DFT results

## hydroxylated wurtzite ZnO(0001), with 5.6 bridging OH per nm², ordered monolayer of the aminosilane C16H37NSi (O-H* + R-SiMe2(NMe2) → O-SiMe2R* + HNMe2, R = dodecyl), coverage 2.77 molecules nm⁻², 1 per surface cell
optB88-vdW on rev-vdW-DF2 geometries results
remark: not checked against measurements; the polar slab has an unscreened field
energy change per molecule on reaction of the gas with the uncoated surface (negative if energy is released): -2.17 eV